According to DFT-r2SCAN, orthorhombic lanthanum aluminum telluride La2AlTe in Cmcm, orthorhombic has a ΔHf of -1.12 eV per atom.
At the DFT-r2SCAN level, cubic titanium tungsten nitride Ti7WN8 in Fm-3m, cubic shows a ΔHf of -1.71 eV per atom.
According to DFT-r2SCAN, monoclinic nickel boride Ni5B2 in C2/c, monoclinic has a ΔHf of -0.26 eV per atom.
According to DFT-r2SCAN, orthorhombic potassium gold antimonide K2AuSb in Cmcm, orthorhombic has a ΔHf of -0.62 eV per atom.
At the DFT-PBEsol level, La2Ni4ZnGe3 in P4mm shows a ΔHf of -0.60 eV per atom.
According to DFT-r2SCAN, hexagonal intermetallic PrMgTl in P-62m, hexagonal has a ΔHf of -0.47 eV per atom.
According to DFT-HSE06, monoclinic BK2NaP2 in C2/m, monoclinic has a ΔHf of -0.44 eV per atom.
According to DFT-r2SCAN, cubic silver hafnium telluride Ag3HfTe4 in P-43m, cubic has a ΔHf of -0.38 eV per atom.
At the r2SCANh level, Si2BP in I-42d shows a ΔHf of -0.21 eV per atom.
According to DFT-r2SCAN, Sr2Pd2Au15 in R-3m has a ΔHf of -0.32 eV per atom.
At the DFT-r2SCAN level, cubic intermetallic HfZrRu2 in Fm-3m, cubic shows a ΔHf of -0.81 eV per atom.
At the DFT-r2SCAN level, tetragonal intermetallic Mn11Pd21 in P4/mmm, tetragonal shows a ΔHf of -0.44 eV per atom.